DFT results

r2SCAN meta-GGA gives Hf$_3$ScZr [No. 8] a formation energy of 0.08 eV per atom.
r²SCAN-L gives C$_2$SiTi [No. 8] (remark: doubtful: it includes the strain energy of another functional's geometry) a formation energy of -0.20 eV per atom.
WC predicts that CdIn$_2$S$_2$Se$_2$ [No. 5] (remark: doubtful: it includes the strain energy of another functional's geometry) has a formation energy of -0.56 eV per atom.
r²SCAN+D3(BJ) predicts that Ti2Te5Se [Pm] has a formation energy of -0.64 eV per atom.
r²SCAN+SOC predicts that Al$_3$Ga$_2$Sb$_5$ [No. 119] has a formation energy of -0.25 eV per atom.
HSE06 hybrid DFT gives D019 Ir$_3$W a formation energy of -0.42 eV per atom.
DFT (PBEsol) gives AsAuSn [No. 160] a formation energy of 0.10 eV per atom.
LAK gives GePt$_3$Si$_4$ [No. 146] (remark: doubtful: it includes the strain energy of another functional's geometry) a formation energy of -0.10 eV per atom.
SevenNet-l3i5 (machine-learned potential) gives LiO$_6$Pb$_2$Sc [No. 146] a formation energy of -1.68 eV per atom.
r²SCAN+rVV10 gives CaSe3 [Cmcm] a formation energy of -0.96 eV per atom.
PET-OMat-S (machine-learned potential) predicts that AgAl$_5$ [No. 164] has a formation energy of -0.02 eV per atom.
DFT (PBEsol) predicts that Pb5S4Se [C2/m] has a formation energy of -0.56 eV per atom.
r²SCAN+SOC predicts that Na2InAlSeS3 [P1] has a formation energy of -1.23 eV per atom.
r²SCAN+rVV10 gives PtSiY$_2$ [No. 38] a formation energy of -1.14 eV per atom.
DFT-LDA predicts that BiSbF6 [Amm2] (remark: doubtful: it includes the strain energy of another functional's geometry) has a formation energy of -2.57 eV per atom.
r²SCAN+SOC gives CdHgSSe [No. 160] a formation energy of -0.52 eV per atom.
DFT (PBEsol) predicts that Cs2Li2SeTe [P4mm] has a formation energy of -1.13 eV per atom.
r2SCAN meta-GGA predicts that GeSi$_3$Ti$_4$ [No. 12] has a formation energy of -0.52 eV per atom.
optB86b-vdW predicts that Bi$_2$GeSe$_4$ [No. 166] has a formation energy of -0.35 eV per atom.
MS2 predicts that IrMo$_2$Rh [No. 123] has a formation energy of -0.26 eV per atom.
MACE-MPA-0 (machine-learned potential) predicts that Mg$_2$PbSe$_4$Sn [No. 25] has a formation energy of -0.82 eV per atom.
rVV10 gives S$_3$Sb$_2$Se [No. 8] a formation energy of -0.29 eV per atom.
MACE-MPA-0 (machine-learned potential) gives GaN$_6$Sc$_2$Zr$_3$ [No. 12] a formation energy of -1.49 eV per atom.
DFT (PBEsol) gives Ba2CdTeO6 [Fm-3m] a formation energy of -2.05 eV per atom.
vdW-DF-C09 gives PtSnTe$_6$Zr [No. 8] a formation energy of -0.40 eV per atom.
r2SCAN meta-GGA gives MgO$_3$Sn [No. 62] a formation energy of -2.24 eV per atom.
DFT (PBEsol) gives Se$_4$SnTaTe$_2$Zr [No. 8] a formation energy of -0.68 eV per atom.
r²SCAN+SOC gives Ca$_4$CdPd$_4$Zn [No. 12] (remark: doubtful: it includes the strain energy of another functional's geometry) a formation energy of -0.69 eV per atom.
TM predicts that Ti7NbC4 [R3m] has a formation energy of -0.71 eV per atom.
r2SCAN meta-GGA predicts that Al7P4As3 [R3] has a formation energy of -0.70 eV per atom.
r2SCAN meta-GGA gives Al2InGaAsSb3 [Amm2] a formation energy of -0.25 eV per atom.
BEEF-vdW predicts that Al$_5$Co$_4$Nb [No. 123] has a formation energy of -0.55 eV per atom.